Simulation summary

[HSE] Nb2Co3Sn [P6_3/mmc], (10-10)-oriented surface, 12.9 Å thick layer: work function = 4.21 eV